Calculated properties

PBE predicts that the (110) rock-salt indium(III) nitride surface [Fm-3m] (11.5 Å thick film) has a surface energy of 1.4 J m-2.

PBE gives ordered Si0.5Sn0.25Ge0.25 [P21/m] a calculated electronic band gap of 0.2 eV.